First-principles data

Task: estimate the GGA-PBEsol result for cubic platinum gold arsenide (Pt6AuAs) (space group Fm-3m, cubic) (fixed Pt6AuSb cell).
Answer: lowest zone-center optical phonon frequency (negative if imaginary) -105.8 1/cm